We ran r²SCAN+rVV10 on a bilayer of α-In2Se3-type Al2Se3 (fourfold side down) on α-In2Se3-type Al2Se3 (fourfold side up) with its upper layer shifted 1/6 of the cell's long diagonal from AcBbA AcCbA stacking (sites lettered from the bottom, anions in capitals, AcBbA BaAcB is at 1/3) (remark: not checked against measurements) and found that its energy relative to AcBbA BaAcB stacking is 36.86 meV per unit cell and its interlayer separation measured between the facing planes of atoms is 3.674 angstrom.